DFT results

formula & space group & system & theory & remark & ⁶⁹Ga isotropic hyperfine coupling [MHz] & ⁶⁹Ga anisotropic hyperfine parameter b (A∥ = a + 2b) [MHz] \\
\hline
hexagonal GaN & - & Ag on the Ga site, charge +1, spin 3/2, about C3v symmetry, nucleus: Ga with 4 N at 1.93 to 1.96 Å, 3.24 Å from the atom with the most spin, mean of 3 alike & PBEsol on HSE06 geometries & the isotropic part lacks core polarization & -16.6 & 0.97 \\
4H-SiC & P63mc & Ga on Si's site next to Ga on Si's site, 4H polytype, charge -1, spin 1/2, on the hexagonal site of Si and the hexagonal site of Si, about Cs symmetry, nucleus: Ga with 4 C at 1.98 to 2.03 Å, part of the defect, 2.01 Å from the atom with the most spin, mean of 2 alike & HSE06 & the isotropic part lacks core polarization & -122 & 25.0 \\
beta-Ga$_2$O$_3$ & - & pair made of an interstitial H atom and Li on the Ga site, charge 0, spin 1/2, on the Ga site with 4 O at a mean 1.84 Å, about C1 symmetry, nucleus: Ga with 4 O at 1.82 to 1.86 Å, 3.3 Å from the atom with the most spin & r²SCAN on HSE06 geometries & the isotropic part lacks core polarization; in a test radical the isotropic part was over 25% off the all-electron value & -22.1 & 0.62 \\
zinc-blende GaAs & F-43m & Hf on Ga's site, charge 0, spin 1/2, about D2 symmetry, nucleus: Ga with 4 As at 2.45 to 2.46 Å, 4.04 Å from the atom with the most spin, mean of 4 alike & r²SCAN on HSE06 geometries & another electronic state than HSE06's; the isotropic part lacks core polarization; in a test radical the isotropic part was over 25% off the all-electron value & 29.4 & 0.44 \\
α-Al$_2$O$_3$ & R-3c & pair made of La on the Al site and Ga on the Al site, charge +2, spin 1, about C1 symmetry, nucleus: Ga with 5 O at 1.82 to 2.13 Å, part of the defect, 2.37 Å from the atom with the most spin & r²SCAN on HSE06 geometries & the isotropic part lacks core polarization; in a test radical the isotropic part was over 25% off the all-electron value & -21.2 & -0.65 \\